LAK on r2SCAN geometries gives an O atom (bonded to 3 In; 3.61 Å from the defect) at interstitial H (charge -1; as a hydroxyl; nearest metals In at 2.6 Å, In at 2.7 Å, In at 2.8 Å, In at 3.5 Å and In at 3.6 Å) in amorphous In2O3 (remark: such values missed their lab check; a learned potential made the glass; the structure isn't a minimum in HSE06; it may ionize in a larger cell; metals trap two of the electrons, and in HSE06 such forms are almost never as stable as charge +1; includes a lasting rearrangement of the glass) a ¹⁷O quadrupolar coupling constant C_Q of 5.21 MHz. HSE06 on r2SCAN geometries predicts that an In atom (bonded to 6 O; to 5 O without the defect; 3.76 Å from the defect) at an O vacancy (charge 0; the missing O was bonded to 4 In; nearest metals In at 1.4 Å, In at 2.1 Å, In at 2.2 Å, In at 2.5 Å and In at 3.8 Å) in a-In–Ga–Zn–O with cation ratio In:Ga:Zn = 10:1:1 (remark: such values missed their lab check, which had only other elements; a learned potential made the glass; it may ionize in a larger cell) has a C_Q(¹¹⁵In) of 382 MHz. harmonic transition-state theory on r2SCAN+rVV10//rev-vdW-DF2 gives CH₃OH(ads) → CH₂OH(ads) + H(ads) on Mo(110) at a CH₂CHCHCH₂ precoverage of 1.8 nm⁻² (1.12 nm² cell) (remark: the same calculation in rev-vdW-DF2 missed its lab check on clean surfaces' barriers; the layer has a lower arrangement that the search missed; any barrier to entering the layer is left out) a log10(s_r) at 300 °C, with s_r the reactive sticking coefficient without blocking by the layer of -2.7. rev-vdW-DF2 gives the surface reaction H₂O(ads) + F(ads) → HF(ads) + OH(ads) on Ir(100) (remark: not checked against measurements) a reaction energy with each species adsorbed separately of 0.02 eV. HISS gives a vacancy of As next to interstitial H in zinc-blende GaAs in F-43m (net spin 1 μB at charge +1 and 0 μB at charge 0) (remark: one charge is never the lowest (negative U); one vibration describes it poorly; such values missed their lab check) an effective phonon energy ħΩ in charge state +1, along the +1/0 configuration coordinate of 10 meV, an electron–phonon coupling strength (Huang–Rhys factor) in charge state 0, from the geometry of charge state +1 of 52, an effective phonon energy ħΩ in charge state 0, along the +1/0 configuration coordinate of 15 meV and an emission linewidth at 0 K for electron capture by the +1 charge state of 0.11 eV. BEEF-vdW on rev-vdW-DF2 geometries predicts that an ordered monolayer of the sulfonic acid C8H18O3S (R-SO3H → RSO3* + H*, R = octyl, H* on a surface anion) on pristine (0001) surface of hexagonal La₂O₃ (4.99 molecules per nm², 2 per cell) (remark: this kind of calculation missed its lab check; such changes were mostly too negative; includes a rearrangement of the surface) has a vacuum level shift ΔE_vac on coating, excluding band bending of -1.45 eV. HSE06 predicts that a Ga atom (bonded to 3 N at 1.90 Å; 2.1 Å from the defect's centre; 0.9 Å into the GaN from the interface at the Ga face (0001) of GaN) at an N vacancy with added H (charge +2; 1.4 Å into the GaN from the interface at the Ga face (0001) of GaN) in a stack of pseudomorphic Al0.25Ga0.75N on GaN(0001) (remark: one small model of the interface; the alloy is an ordered stand-in; the passivant doesn't stay bonded at the defect) has an IAO atomic charge of gallium in the electronic ground state of 0.82 e. PBE0-D3(BJ)//ωB97X-D3(BJ) predicts that the post-reaction complex of the gas-phase protolysis HfH₂I₂ + H₂ → HfH₃I + HI (singlet) (remark: not checked against measurements) has an enthalpy relative to the separated reactants at 298 K of 153.4 kJ mol⁻¹. rev-vdW-DF2 gives HF adsorbed on the Co/Si-terminated CoSi₂(110) surface (remark: this method missed its lab check on binding energies) a Gibbs adsorption energy within the harmonic approximation at 200 °C and 10 Pa of 0.70 eV, a Gibbs adsorption energy within the harmonic approximation at 300 °C and 10 Pa of 0.89 eV and a Gibbs adsorption energy within the harmonic approximation at 400 °C and 10 Pa of 1.07 eV. r2SCAN+rVV10 predicts that the band of the Si-O stretch of OH bonded to Al and Si (one mode per cell) at the reacting site after the step O-SiMe3* + AlMe2(OiPr) → O-AlMe(OiPr)* + SiMe4 (earlier: SiMe3(NMe2) binds at O-H and loses NMe2 as HNMe2) on alpha-cristobalite SiO₂ (101) surface carrying 4.9 × 10¹⁴ single silanols/cm² (1.6 nm² cell) (remark: such values missed their lab check in r2SCAN+rVV10; the product may have lower forms; less sure, as it couples to atoms that were held) has a harmonic frequency of 818 cm⁻¹ and a harmonic frequency with H replaced by D of 789 cm⁻¹. PBEsol predicts that grain boundary diffusion of F along the Σ3(112)[11̄0] symmetric tilt boundary of fcc Rh (remark: the same calculation in r2SCAN missed its lab check) has a diffusion barrier of the F_RhV_Rh pair along [11̄0] of 1.28 eV, a diffusion barrier of the F_RhV_Rh pair along [111̄] of 1.52 eV, an E_m(F_i) along [11̄0] of 0.38 eV and an E_m(F_i) along [111̄] of 2.15 eV. LDA gives a bilayer of GaSe-type Ga2SSe (S-Ga-Ga-Se from the bottom) on GaSe in AbbA BccB stacking (sites lettered from the bottom, anions in capitals, strained to a common lattice) (remark: not checked against measurements) a VBM energy with the top-side vacuum level set to zero of -5.574 eV and an E_C − E_vac,top of -3.970 eV. PBEsol predicts that the band of the bend of OH bonded to Si (one mode per cell) at the reacting site after the step O-H* + MoO2Cl2 → O-MoO2Cl* + HCl on Si(100)-(2×1) with 0.5 ML OH and 0.5 ML H (one of each on every dimer, OH all on one side of the row) (1.2 nm² cell) (remark: not checked against measurements; the product may have lower forms) has a per-cell infrared absorption intensity for light polarized normal to the surface of 99 km/mol. rev-vdW-DF2 predicts that the reaction SiH₄* + Cl* → SiH₃* + HCl* on Si-terminated NiSi₂(111) precovered with 9.5 Cl per nm² (1.15 nm² cell) (remark: not checked against measurements; the surface itself rearranges; the layer rearranges into a higher form than its reference, and a lower one may exist) has a reaction energy with each species adsorbed separately of 0.63 eV. rev-vdW-DF2 gives an ordered monolayer of the alkyne C8H6 (R-C≡CH → RCC* + ½ H2, R = phenyl) on bare (111)-oriented silver surface (remark: not checked against measurements; a small difference, which magnifies errors) a ΔE_rxn per additional molecule for a coverage change from 3.47 to 3.97 nm⁻² (exothermic if negative) of -1.0 eV and a ΔE_rxn per additional molecule for a coverage change from 3.97 to 4.63 nm⁻² (exothermic if negative) of -0.8 eV. BEEF-vdW on rescaled rev-vdW-DF2 geometries gives the Pd_Co defect 3.0 Å beneath the Co/Si-terminated (100) surface of CoSi (remark: the same calculation in rev-vdW-DF2 missed its lab check on pure metals; the clean slab may be magnetic) a reaction energy for substituting Pd for Co, consuming solid Pd and forming ferromagnetic solid Co of 0.73 eV.